According to r2SCAN meta-GGA, an O atom (bonded to 1 In, 1 Ga and 1 Zn; 3.15 Å from the defect) at an O vacancy (charge +2; the missing O was bonded to 2 Ga and 1 Zn; nearest metals Ga at 2.3 Å, Zn at 2.4 Å, Ga at 2.4 Å, Ga at 3.1 Å and In at 3.5 Å) in amorphous InGaZnO4 (remark: such values missed their lab check; a learned potential made the glass) has a ¹⁷O quadrupolar coupling constant C_Q of 4.39 MHz and an electric field gradient asymmetry parameter of 0.45.